methylated amorphous SiO2 with 2.8 Si-CH3/nm² and 1.4 OH/nm² (model of SiOCH), pinacolborane adsorbed, cell footprint 1.45 nm², gas pressure set to 10 Pa by transition-state theory on ωB97M-V//r2SCAN+rVV10 (remark: not checked against measurements; one patch of a glass that a learned potential made; the slab may have a lower form) -> log10 θ_mol,eq (fractional, non-reactive) at 250 °C -6.1